Calculations on a vanadium dopant on a tin site in rutile tin dioxide in P42/mnm (μ_tot(q = 0) = 1 μB, μ_tot(q = -1) = 2 μB) with r2SCAN (remark: one charge would lose its carrier to a band; such barriers missed their lab check, and real ones can be far lower) yield a classical electron-capture energy barrier from the crossing of the configuration-coordinate curves, initial charge 0 of 0.55 eV and a classical activation energy for hole capture at charge -1, from the CC diagram of 0.82 eV. Calculations on the Rh(CH2CHCH2)(CO)2* → Rh(CH2CHCH2)(CO)* + CO* step on a mixed Al/Rh-terminated RhAl(110) slab carrying 2.0 co-adsorbed CH2CHCH2 per nm² (slab cell with a surface area of 1.01 nm²) with harmonic transition-state theory on r2SCAN+rVV10//rev-vdW-DF2 (remark: the same calculation in rev-vdW-DF2 missed its lab check on clean surfaces' barriers; may be too fast, as any rise to the separated fragments isn't counted) yield a log10 kf(200 °C) in s⁻¹ of 10.0, a log10 kf(300 °C) in s⁻¹ of 10.6, a log10 kf(400 °C) in s⁻¹ of 11.0 and a log10 of the reactive sticking coefficient at 300 °C, neglecting site blocking by the layer of 0.0. With optB86b-vdW on r2SCAN geometries, we obtain for gallium diffusing by the vacancy mechanism in RuAl (ruthenium aluminide) in Pm-3m (Ru-site substitutional–vacancy pair, vacancy also on the Ru site) (remark: not checked against measurements; an upper bound; activation energies built on it missed their lab check) a 3D migration barrier of 2.37 eV and an E_saddle,max (solute hops) − E_min (solute–vacancy pair) of 2.08 eV. Calculations on a Zn atom (neighbours O at 1.86, 1.87 and 1.97 Å; nearest metal Zn at 2.91 Å; 2.49 Å from the defect) at an O vacancy (charge +2; the missing O was bonded to 4 Zn; nearest metals Zn at 1.9 Å, Zn at 2.2 Å, Zn at 2.5 Å, Zn at 2.5 Å and Zn at 3.3 Å) in a-In-Zn-O (cation ratio In:Zn = 1:5) with LAK ΔSCF on r2SCAN geometries (remark: not checked against measurements; a learned potential made the glass; without the cell's charged background, about 0.2 eV higher per unit of positive charge) yield a XPS chemical shift ΔEb of the Zn 2p level relative to its mean in the defect-free film of 1.12 eV. With ωB97M-V/SMD//B3LYP-D4, we obtain for the wet-etch scission of the Si-N bond in the silicon oxynitride cluster Si(OSiH3)2(NH2)-NHSiH3 by HF plus HCl (explicit solvation by 3 extra waters, 1 molar etchant in preassociated form, associative channel) (remark: this method missed its lab check) an electronic energy of the adduct (third intermediate) referenced to the infinitely separated reactants of -179.8 kJ mol⁻¹, an E_elec rel. to isolated reactants (TS4, Si-N breaking) of -129.3 kJ mol⁻¹ and an E_elec(PC) rel. to isolated reactants of -193.5 kJ mol⁻¹. With HISS, we obtain for an O vacancy with added NH near the interface of SiO2 on the polar faces of 4H-SiC (model 3) (0.8 Å into the amorphous SiO2 from interface 1, the Si face, (0001), of 4H-SiC against SiO2) (remark: one site in one model; a metastable level in HSE06; the passivant doesn't stay bonded at the defect; includes a wider rearrangement of the stack; its rebonding leaves an atom further out short of a bond; the same calculation in HSE06 missed its lab check) a (+2/+1) charge transition level above the VBM of 4H-SiC of 0.36 eV. Calculations on Si-terminated C49-TiSi2(021) slab with F in a subsurface interstitial position (axes a < c < b, 1.2 F atoms/nm², most stable site 2.37 to 4.73 Å deep) with rev-vdW-DF2 (remark: the real surface would probably be partly covered by its own adatoms; metastable, as a structure with a displaced host atom lies lower) yield a F vib. freq. (fixed host, min. of 3 modes) of 220 1/cm, a middle of three vibrational eigenfrequencies with only the F atom free to move of 307 1/cm and a highest of the three F normal-mode frequencies in a rigid host of 537 1/cm. Calculations on a CuInP2S6-type monolayer of CuGaP2Se6 in its polar form (taken dipole up, perpendicular applied field D/ε0, positive when pointing up, clamped-ion) with PBEsol (remark: not checked against measurements) yield an electronic polarizability per area α⊥/ε_0 (from the slope of the potential step versus applied field) of 5.51 Å. Calculations on the band of the skeletal bend at CH bonded to two C and Zr (mixed with the bend of CH bonded to two C and Zr; skeletal bend at Zr bonded to five C, two N and O; the higher in wavenumber of 2 such; 2 modes per cell) at the reacting site after the step O-SiMe3* + ZrCp(NMe2)3 → O-Zr(C5H5)(NMe2)2* + SiMe3(NMe2) (earlier: SiMe3(NMe2) binds at O-H and loses NMe2 as HNMe2) on alpha-cristobalite SiO2 (101) surface carrying 4.9 × 10¹⁴ single silanols/cm² (1.6 nm² per periodic cell) with r2SCAN+rVV10 (remark: the product may have lower forms) yield a contrib. of named motion to band of 55 %. With optB88-vdW//rev-vdW-DF2, we obtain for chlorine transfer to the surface (SiHCl3* → SiHCl2* + Cl*) on Si-terminated CoSi2(111) with an initial Si adatom density of 16.1 nm⁻² (slab cell with a surface area of 1.12 nm²) (remark: not checked against measurements) a ΔE_rxn (species adsorbed separately) of -0.84 eV. Calculations on zinc blende ZnO with Li on 4.17% of the cation sites and Al on 4.17% of the cation sites (stress-free, one quasi-random Zn44Li2Al2O48 cell) with r2SCAN+rVV10 yield an average Bader charge of Zn of 1.28 e, an average Bader charge of Al of 2.56 e, an average Bader charge of Li of 0.89 e and an average Bader charge of O of -1.32 e. Calculations on scission of Al(CH3)2Cl2* into Al(CH3)Cl2* and CH3* on Al-terminated ZrAl3 (110) in the D0₂₃ (ZrAl3-type) structure with harmonic transition-state theory on RPBE//rev-vdW-DF2 (remark: the saddle is mainly another motion than the bond's breaking; further bonds break past the saddle) yield a log10 kf(200 °C) in s⁻¹ of 6.2, a log10 kf(300 °C) in s⁻¹ of 7.3, a log10 kf(400 °C) in s⁻¹ of 8.1 and a log₁₀(k_−1/s⁻¹), reverse step, per site with θ = 1 for each reacting adsorbate, T = 300 °C of 4.8. Calculations on gaseous SnMe(OMe) (name: methoxo(methyl)tin) with G0W0@ωB97X-D3(BJ)//ωB97X-D3(BJ) yield a binding energy of occupied level 1 counted down from the HOMO, degenerate levels counted once of 8.5 eV. With B3LYP-D4/C-PCM, we obtain for aqueous H2O2 oxidation, with HF participating, of the Si–Ge bond in a cluster mimicking SiGe (SiH(GeH3)(OH)-GeH3) (3 extra waters included explicitly, relative to the preassociated etchant at 1 M, multistep oxidation path) (remark: this method missed its lab check; ωB97M-V's barriers for Ge and SiGe are far above those from measured etch rates) a Gibbs free energy at 25 °C of the upper point relative to the lower point (points taken from the ωB97M-V barrier) of 73.8 kJ mol⁻¹. Calculations on a C atom (in C6H16NSi; bonded to 3 H and C; C-C 1.54 Å; one of 3 alike) of reacted SiH3(NiPr2) (split into C6H16NSi (on Al and N) and H (on Al)) on pristine AlN(10-10) (surface coverage 1.08 nm⁻²) with HSE06 ΔSCF on r2SCAN+rVV10 geometries (remark: its lab check passed, but had no case like this; other products may be lower) yield a C 1s core ionization energy (relative to the vacuum level of the surface with no adsorbate, calibrated using one experimental peak) of 290.36 eV. With r2SCAN, we obtain for HfO2 in the antipolar Pbca structure, dual-substituted on the cation sublattice with 3.12% Si and 3.12% Ce (cell and ions relaxed to zero stress, single Hf30SiCeO64 SQS cell) (remark: not checked against measurements) an E − E_Pca2_1 of 0.6 meV per formula unit. With r2SCAN+rVV10, we obtain for a shorted capacitor of wurtzite ZnO (0001) between Cu(111) electrodes (8 cation planes thick, fcc Cu strained to fit the film, abrupt single-domain model, at the interface that the polarization points away from) (remark: not checked against measurements) a density of atomic contacts across the interface between film-side O and electrode-side Cu of 11.1 per nm², a shortest distance from a film oxygen atom to an electrode copper atom of 2.04 Å, an average contact length d_avg from oxygen in the film to copper in the electrode of 2.10 Å, a density of atomic contacts across the interface between film-side Zn and electrode-side Cu of 16.6 per nm², a shortest distance from a film zinc atom to an electrode copper atom of 2.77 Å and an average contact length d_avg from zinc in the film to copper in the electrode of 2.88 Å. Calculations on the dissociation of adsorbed Al(CH3)2Cl into adsorbed Al(CH3)2 and Cl on Al/Ni-terminated NiAl(110) with 12.8 preadsorbed Al atoms per nm² (slab cell with a surface area of 0.94 nm²) with RPBE//rev-vdW-DF2 (remark: this method puts whole depositions too far uphill; an adsorbed state may be short-lived; the surface itself rearranges) yield a ΔE_rxn (species adsorbed separately) of 0.09 eV. With r2SCAN-D4//ωB97X-D3(BJ), we obtain for the product complex of the gas-phase reaction Mo(N(CH3)2)4 + Si(NH2)4 → Mo(N(CH3)2)3(NH2) + Si(NH2)3(N(CH3)2) (singlet; second reactant: a molecular model of an amino group; surface modeled: silicon nitride) (remark: not checked against measurements; spin-contaminated) a 298 K enthalpy referenced to the isolated reactants of -0.1 kJ mol⁻¹. Calculations on interstitial C atom in the vicinity of the a-HfO2/a-InGaZn4O7 interface (4.3 Å into the amorphous HfO2 from interface 1, bonded to 3 O at charge +4, bonded to 1 Hf + 2 O at charge +2) with HSE06 (remark: one site in one model; a metastable level; includes a wider rearrangement of the stack; not converged with the cell's size; this method missed its lab check) yield a +3/+2 CTL referenced to the VBM of amorphous InGaZn4O7 of 2.39 eV, a separation between the amorphous InGaZn4O7 conduction-band edge and the +3/+2 trap level, EC − Et of 0.08 eV, a +3/+2 CTL referenced to the VBM of amorphous HfO2 of 2.22 eV and a separation between the amorphous HfO2 conduction-band edge and the +3/+2 trap level, EC − Et of 3.33 eV. With transition-state theory with Eckart tunneling on ωB97M-V//ωB97X-D3(BJ), we obtain for the gas-phase silylation Pt(CH3)2(cod) + Si2Cl6 → Pt(SiCl3)(CH3)(cod) + SiCl3CH3 (cod: 1,5-cyclooctadiene) (remark: not checked against measurements; part of the path wasn't followed, so the barrier may be higher) a log10 k at 100 °C (high-pressure limit, k in cm³ molecule⁻¹ s⁻¹) of -34.6, a log10 k at 200 °C (high-pressure limit, k in cm³ molecule⁻¹ s⁻¹) of -30.8, a log10 k at 300 °C (high-pressure limit, k in cm³ molecule⁻¹ s⁻¹) of -28.3 and a log10 k at 400 °C (high-pressure limit, k in cm³ molecule⁻¹ s⁻¹) of -26.6. With G0W0@ωB97X-D3(BJ)//ωB97X-D3(BJ), we obtain for gaseous SiMe2(NC4H8) (name: dimethyl(pyrrolidino)silicon) (remark: not checked against measurements) a binding energy of occupied level 13 counted down from the HOMO, degenerate levels counted once of 14.8 eV, a binding energy of occupied level 14 counted down from the HOMO, degenerate levels counted once of 15.0 eV, a binding energy of occupied level 15 counted down from the HOMO, degenerate levels counted once of 16.5 eV, a binding energy of occupied level 16 counted down from the HOMO, degenerate levels counted once of 17.2 eV, a binding energy of occupied level 17 counted down from the HOMO, degenerate levels counted once of 19.2 eV and a binding energy of occupied level 18 counted down from the HOMO, degenerate levels counted once of 19.4 eV. Calculations on a N_O-V_Ga pair in monoclinic gallium oxide (with the Ga site 4-coordinated by O (⟨d⟩ = 1.84 Å) and the O site 3-coordinated by Ga (⟨d⟩ = 1.87 Å), net spin moment 1 μ_B at q = -1, 0 μ_B at q = -2, q = -2 metastable) with HSE06 (remark: one charge is never the lowest (negative U); such values missed their lab check) yield a reorganization energy in charge state -1, from the optimized geometry of charge state -2 of 1.75 eV, a Huang–Rhys factor on the q = -1 potential energy surface, starting from the q = -2 structure of 62, a 1D effective phonon energy ħΩ, charge -1, -1/-2 CCD of 25 meV, a reorganization energy in charge state -2, from the optimized geometry of charge state -1 of 1.59 eV, a Huang–Rhys factor on the q = -2 potential energy surface, starting from the q = -1 structure of 48 and a 1D effective phonon energy ħΩ, charge -2, -1/-2 CCD of 29 meV. With r2SCAN with HSE06 band edges, we obtain for Gd_Ta in orthorhombic tantalum(V) nitride (4c site, 6 N neighbors at an average distance of 2.08 Å, Δμ_Gd = -3.28 eV and Δμ_Ta = -1.68 eV relative to the pure elements) (remark: the guest's 4f shell is frozen; not checked against measurements) a formation energy E_f of the defect with charge +2 for a Fermi level at the top of the valence band of 2.01 eV and a formation energy E_f of the defect with charge +1 for a Fermi level at the top of the valence band of 2.85 eV.